Within r²SCAN, the (0001) NaErSe₂ surface (R3̄m) (half a layer of Na termination above Se) (remark: 4f levels left out) is found to have a direction-averaged surface stress (tensile positive) of -0.5 N/m.
The (0001) surface of HoCd2 (P6/mmm) (ending in half a plane of Ho over 2 Cd) was studied in r²SCAN, where its direction-averaged surface stress (tensile positive) equals 0.0 N/m.
Within r²SCAN, the (001) Zn₂Si₂SbAs₃ surface (C2) (half a layer of Sb termination above Zn) is found to have a direction-averaged surface stress (tensile positive) of 1.8 N/m.
Within r²SCAN, the (101) Fe₇Ir surface (P4/mmm) (half a layer of Fe termination above 2 Fe and FeIr) is found to have a direction-averaged surface stress (tensile positive) of 0.9 N/m.
Within r²SCAN, the (0001) surface of Y5Ge3O (P63/mcm) (ending in half a plane of Y2O over Y3Ge3) is found to have a direction-averaged surface stress (tensile positive) of 0.3 N/m.
the (010) InV₂O₆ surface (P1̄) (O termination above V) was studied in r2SCAN+U, where its direction-averaged surface stress (tensile positive) equals 3.3 N/m.
Within r²SCAN, the (100) Sr₃Pd₂Ag₂Ge₄ surface (Immm) (Sr₃Pd₂Ag₂Ge₄ termination above Sr₃Pd₂Ag₂Ge₄) is found to have a direction-averaged surface stress (tensile positive) of 0.3 N/m.
Within r²SCAN, the (10-10) surface of Ba3InCl3F6 (P63/m) (ending in Cl over Ba and 2 F) is found to have a direction-averaged surface stress (tensile positive) of 0.5 N/m.